Q: What does HSE12s give for Sr3Bi2 in P-3m1?
A: The calculated band gap is 0.64 eV.

Q: What does r2SCAN give for Sr7CaN4 in R3m?
A: The formation energy is -0.71 eV/atom.

Task: estimate the PET-OMAD-S (machine-learned potential) result for Lu4SnC2Sb in P-6m2.
Answer: volume 19.6 Å³/atom

Q: What does HSE06 give for Na2H2ClF3 in Pm (+1.5% isotropic strain within the (001) plane)?
A: The volume is 15.3 Å³/atom.

Q: What does r2SCAN give for Ga2SbBi in I-42d?
A: The lattice constant a is 6.242 Å, the lattice constant c is 12.47 Å, the density is 6.426 g/cm³, the mean distance to the nearest neighbour is 2.684 Å and the mean distance from Sb to its 4 nearest neighbours is 2.665 Å.

Q: What does r2SCAN+D4 give for In2Ga2NAs3 in Cm?
A: The energy of mixing from Ga4NAs3 and In4NAs3 in the Cm structure is -16.57 meV/atom.

Q: What does evGW@r2SCAN give for Ga7AlS8 in P3m1?
A: The calculated band gap is 2.59 eV.

Task: estimate the PBEsol result for Ga5AlPSb5 in P3m1.
Answer: shear modulus (Hill average) 31.09 GPa, Young's modulus (Hill average) 78.46 GPa, elastic constant C11 98.90 GPa, elastic constant C12 37.51 GPa, elastic constant C13 24.97 GPa and elastic constant C33 121.5 GPa

Q: What does r2SCAN0 give for Ge2STe in Cm (+1% isotropic strain within the (001) plane)?
A: The calculated band gap is 1.40 eV.

Q: What does LDA give for PdAu2Sn4 in R-3m?
A: The density of states within about 0.2 eV of the Fermi level is 0.429 states/eV per atom.

Task: estimate the r2SCAN result for MgAuZn in Imma.
Answer: formation energy -0.38 eV/atom

Task: estimate the HSE06 result for Hf2ZnGa in P4/mmm (remark: doubtful: it includes the strain energy of another functional's geometry).
Answer: formation energy -0.27 eV/atom

Q: What does r2SCAN give for PbHg3SeTe3 in R3m?
A: The volume is 36.6 Å³/atom.

Q: What does LAK give for Co2PtNiAl2 in P4mm (remark: doubtful: it includes the strain energy of another functional's geometry)?
A: The formation energy is -0.31 eV/atom.

Task: estimate the r2SCAN result for FePtNi2B2 in Fmm2.
Answer: lattice constant a 4.417 Å, lattice constant b 7.300 Å, lattice constant c 7.259 Å, density 11.07 g/cm³, mean distance to the nearest neighbour 2.175 Å and mean distance from Pt to its 15 nearest neighbours 2.564 Å

Q: What does vdW-DF3-opt1 give for MgHg2Zn3Te6 in P3m1 (remark: doubtful: the gap is so narrow that the bands may be inverted)?
A: The hole mass (harmonic mean over directions) is 0.092 m_e.